DFT results

Formula	Symmetry	Functional	Remark	ΔE_mix vs. I4/mmm Zr₂N₂O and I4/mmm Hf₂N₂O [meV atom⁻¹]
HfZrN₂O	I4mm	DFT-LDA	doubtful: it includes the strain energy of another functional's geometry	1.246